First-principles data

When the reaction SiH4* → SiH3* + H* on Ni/Si-terminated NiSi(111) is calculated with rev-vdW-DF2 (remark: this method missed its lab check; the saddle is mainly another motion than the bond's breaking), the intrinsic activation energy of the surface step, from the adsorbed reactant is 0.20 eV and the transition-state energy referenced to the vapour-phase reactant is -0.07 eV. When the reaction Ti(N(CH3)2)2Cl2* → Ti(N(CH3)2)Cl2* + N(CH3)2* on Si-terminated C54-TiSi2(111) is calculated with rev-vdW-DF2 (remark: this method missed its lab check), the intrinsic activation energy of the surface step, from the adsorbed reactant is 0.32 eV and the transition-state energy referenced to the vapour-phase reactant is -1.42 eV. We ran optB88-vdW//rev-vdW-DF2 on bond scission in MoO(NH3)(OH)* to give MoO(NH3)* and OH* on a β-Mo2N(001) slab terminated by Mo and N atoms (remark: the same calculation in rev-vdW-DF2 missed its lab check) and found that its intrinsic activation energy of the surface step, from the adsorbed reactant is 0.91 eV. We ran RPBE//rev-vdW-DF2 on CH2OH* → CHOH* + H* on Ru(0001) and found that its intrinsic activation energy of the surface step, from the adsorbed reactant is 0.31 eV. We ran optB88-vdW//rev-vdW-DF2 on the decomposition of adsorbed SiHN(C(CH3)(NCH(CH3)2))(CH(CH3)2) to adsorbed SiN(C(CH3)(NCH(CH3)2))(CH(CH3)2) and an adsorbed hydrogen atom on the silicon-terminated (111) surface of NiSi2 (remark: the same calculation in rev-vdW-DF2 missed its lab check) and found that its intrinsic activation energy of the surface step, from the adsorbed reactant is 0.48 eV. When Ir(CH2CHCH2)2(CH2CCH2)(a) → Ir(CH2CHCH2)2(a) + CH2CCH2(a) on the iridium (111) surface is calculated with r2SCAN+rVV10//rev-vdW-DF2 (remark: the same calculation in rev-vdW-DF2 missed its lab check; only an estimate, as no saddle converged; further bonds break past the saddle; the top lies below the separated reactants or products), the intrinsic activation energy of the surface step, from the adsorbed reactant is -0.01 eV. When the reaction cyclo[BBB]* → BBB* on Rh(211) is calculated with r2SCAN+rVV10//rev-vdW-DF2 (remark: the same calculation in rev-vdW-DF2 missed its lab check; the saddle has no imaginary mode on a rigid slab; the barrier may be too low, as DFT didn't follow the whole path; the slab's lower magnetic state isn't used), the intrinsic activation energy of the surface step, from the adsorbed reactant is 0.10 eV. When the elementary step H2O* → OH* + H* at the Co/Si-terminated (100) surface of CoSi is calculated with RPBE//rev-vdW-DF2, the intrinsic activation energy of the surface step, from the adsorbed reactant is 0.93 eV and the transition-state energy referenced to the vapour-phase reactant is 0.63 eV. When loss of one H atom from adsorbed TiHI3 to the surface, forming TiI3* and H*, on Al-terminated Al3Ti(110) is calculated with rev-vdW-DF2 (remark: this method missed its lab check; the saddle has no imaginary mode on a rigid slab), the intrinsic activation energy of the surface step, from the adsorbed reactant is 0.63 eV. We ran r2SCAN+rVV10//rev-vdW-DF2 on MoO2Br2* → MoO2Br* + Br* on Mo(321) (remark: the same calculation in rev-vdW-DF2 missed its lab check; it probably has a faster way to split; only an estimate, as no saddle converged) and found that its intrinsic activation energy of the surface step, from the adsorbed reactant is 0.14 eV and its transition-state energy referenced to the vapour-phase reactant is -7.02 eV. We ran rev-vdW-DF2 on loss of one F atom from adsorbed SiF2I2 to the surface, forming SiFI2* and F*, on Si-terminated Mo3Si(110) (remark: this method missed its lab check) and found that its intrinsic activation energy of the surface step, from the adsorbed reactant is 1.28 eV and its transition-state energy referenced to the vapour-phase reactant is -0.42 eV. We ran rev-vdW-DF2 on CHNH(a) → CH(a) + NH(a) on the (110) face of CsCl-prototype RuSi terminated by both Ru and Si (remark: this method missed its lab check) and found that its intrinsic activation energy of the surface step, from the adsorbed reactant is 1.21 eV.